Calculations on In2CuAgSe4 (space group Aem2, No. 39) with PBEsol+D3(BJ) (remark: doubtful: it includes the strain energy of another functional's geometry) yield a ΔE relative to the I-4 configuration of 30.07 meV per atom. Calculations on NbGaSr2O6 (space group P4/mmm, No. 123) with MACE-MPA-0 (machine-learned potential) yield an elastic constant C44 of 79.41 GPa. Calculations on Al5P2As3 (space group R3m) with LDA yield an electron effective mass of 0.32 mₑ. Calculations on CuCNO (space group R3m, No. 160) with MACE-MPA-0 (machine-learned potential) yield a heat of formation of -0.18 eV per atom. With PBEsol, we obtain for lead difluoride (space group P41212, No. 92) (with the lattice vectors of SnF2) an average nearest-neighbor distance of 2.340 Å and a Pb-site bond length averaged over the 4 nearest neighbours of 2.366 Å. With MACE-MPA-0 (machine-learned potential), we obtain for ZrTaCo4Si4 (space group C2/m, No. 12) a heat of formation of -0.66 eV per atom. Calculations on VWO5 (space group Pmn21) with PBE yield a crystal density of 5.666 g/cm3, an average nearest-neighbor distance of 1.797 Å, an a-axis length of 3.819 Å, a cell length b of 3.944 Å, a unit cell dimension c of 12.25 Å and a V-site bond length averaged over the 5 nearest neighbours of 1.921 Å. With HSE06@PBE, we obtain for gallium monosulfide (space group R3m, No. 160) a computed direct gap Eg,dir of 2.363 eV. When GaS (phase not stated) is measured, the smallest direct gap is 3.05 eV (single crystal, 77 K). Calculations on SnSi5Ge6 (space group P3m1, No. 156) with r2SCAN yield a heat of formation of 0.07 eV per atom. With PBEsol, we obtain for PtNi7Ge2Si6 (space group Pm) (+2.4% biaxial strain in the (010) plane) a first-shell Si bond distance (max.) of 2.750 Å and a strain perpendicular to the (010) plane of -3.224 %. With r2SCAN, we obtain for B2 cobalt monoaluminide (space group Pm-3m, No. 221) (biaxially strained by +2% in the (001) plane) a volume of 11.5 Å^3/atom. With EAM (force field), we obtain for Ni3Co3Fe2 (space group P4mm, No. 99) a compression modulus of 160 GPa.